r2SCAN+rVV10 run on a 2-atom Co cluster on α-cristobalite SiO2(101) with 4.9 Si-CH3 per nm², unreacted with the surface (remark: this method missed its lab check; rests on an intact structure that is metastable against reacting with the surface) finished: energy of the heaped or upright form less the flat-lying form = -0.12 eV
r2SCAN+rVV10 run on Rh_3 on TiN(111) whose next N layer is fully replaced by O, unreacted with the surface (remark: this method missed its lab check; rests on an intact structure that is metastable against reacting with the surface; an idealized termination) finished: energy of the heaped or upright form less the flat-lying form = 0.43 eV